DFT results

Crystal & System & Method & Remark & Directionally averaged hole effective mass (harmonic mean) [m0] \\
\hline
monoclinic Na$_2$CO$_3$ & under biaxial strain of +1.2% in the (100) plane & PBE & doubtful & 3.130 \\